First-principles data

* AgHg2InTe4 (I-42m, No. 121), aluminum substitutional on mercury (Al_Hg), site fraction 1/8: r²SCAN (remark: doubtful) substitution energy -0.33 eV
* Mg2CdZnTe4 (Amm2, No. 38), copper substitutional on cadmium (Cu_Cd), site fraction 1/4: r2SCAN+D4 substitution energy 1.66 eV
* Mg4Cd4Se5Te3 (Pm, No. 6), indium substitutional on magnesium (In_Mg) (site 2 of 4), site fraction 1/8: SevenNet-l3i5 (machine-learned potential) substitution energy 1.37 eV
* CaYPd4Al2 (P-6m2, No. 187), lanthanum substitutional on yttrium (La_Y), site fraction 1/4: OFR2 substitution energy 0.32 eV
* chalcopyrite ZnSiP2 (I-42d), Mg substituting for Si, 1 in 10: r²SCAN substitution energy 1.75 eV
* Cd2Zn4S3Se3 (Pm, No. 6), gold substitutional on zinc (Au_Zn) (site 1 of 4), site fraction 1/8: HSE (remark: doubtful: it includes the strain energy of another functional's geometry) substitution energy 2.88 eV
* MgZnO2 (Pmc21), N substituting for O (next to 3 Mg and 1 Zn), 1 in 16: GGA-PBEsol substitution energy 5.60 eV
* Y2NiGe3 (P6/mmm), Fe substituting for Ni, 1 in 4: HSE substitution energy 1.57 eV
* Ti4InGeN2 (P-6m2, No. 187), oxygen substitutional on nitrogen (O_N), site fraction 1/8: LDA (remark: doubtful: it includes the strain energy of another functional's geometry) substitution energy -0.78 eV
* Ni2Sn2Sb (P-1, No. 2), bismuth substitutional on antimony (Bi_Sb), site fraction 1/6: BEEF-vdW (remark: doubtful: it includes the strain energy of another functional's geometry) substitution energy 0.45 eV
* H4MnAs3NS6 (R3, No. 146), phosphorus substitutional on nitrogen (P_N), site fraction 1/4: PET-OMat-S (machine-learned potential) substitution energy 2.58 eV
* MAX-phase Mo2GaC, boron substitutional on carbon (B_C), site fraction 1/8: r2SCAN+D3(BJ)-ATM+SOC substitution energy -0.47 eV
* wurtzite BeO (P63mc, No. 186), germanium substitutional on beryllium (Ge_Be), site fraction 1/36: HSE substitution energy 8.48 eV
* Ga2GeO5 (Pnnm, No. 58), tantalum substitutional on germanium (Ta_Ge), site fraction 1/4: HSE (remark: doubtful: it includes the strain energy of another functional's geometry) substitution energy -0.92 eV
* Ga2SSeTe (Cc, No. 9), bromine substitutional on selenium (Br_Se), site fraction 1/6: SCAN+rVV10 (remark: doubtful: it includes the strain energy of another functional's geometry) substitution energy 1.20 eV
* In2Al2PAs3 (Amm2), Se substituting for As (site 1 of 2), 1 in 12: PET-OMat-S (machine-learned potential) substitution energy -0.34 eV
* Ga8P3As3Sb2 (Amm2, No. 38), tin substitutional on gallium (Sn_Ga) (next to 4 As), site fraction 1/16: HSE (remark: doubtful: it includes the strain energy of another functional's geometry) substitution energy 1.68 eV
* ScNi2AsO6 (R3), Ti substituting for Sc, 1 in 4: HSE (remark: doubtful: it includes the strain energy of another functional's geometry) substitution energy 1.85 eV
* Ti4SnSiN2 (P-6m2), C substituting for N, 1 in 8: r²SCAN substitution energy 1.32 eV
* BaPd5 (P6/mmm, No. 191), copper substitutional on palladium (Cu_Pd) (8-fold site), site fraction 1/30: HSE (remark: doubtful: it includes the strain energy of another functional's geometry) substitution energy -0.05 eV
* Ba2Ag4InSn3 (C222, No. 21), cadmium substitutional on tin (Cd_Sn) (5-fold site), site fraction 1/9: SevenNet-l3i5 (machine-learned potential) substitution energy 0.43 eV
* BaAuGe (P63/mmc, No. 194), zinc substitutional on gold (Zn_Au), site fraction 1/8: BLYP (remark: doubtful: it includes the strain energy of another functional's geometry) substitution energy 0.39 eV
* Ta3Zn2N (P4132), P substituting for N, 1 in 4: GGA-PBEsol substitution energy 2.71 eV
* Ag2TeSe4 (Pbam, No. 55), phosphorus substitutional on selenium (P_Se) (2-fold site), site fraction 1/16: r²SCAN (remark: doubtful: the cells may differ in a second way, such as a distortion that only some of them made, so their differences needn't come from the stated change) substitution energy -0.12 eV